When high quartz (silica) is calculated with PBE+D2 (remark: doubtful: it includes the strain energy of another functional's geometry), the relative total energy (C2/c phase taken as zero) is -4.82 meV atom⁻¹.
When SbO$_{2}$ (antimony tetroxide) in I4$_{1}$/amd is calculated with SCAN (remark: doubtful: it includes the strain energy of another functional's geometry), the relative total energy (C2/c phase taken as zero) is 309.1 meV atom⁻¹.